{"formula": "Cu₂MgO₄", "sg": "P2/c, #13", "xc": "LDA", "net spin moment [μB/atom]": 0.00}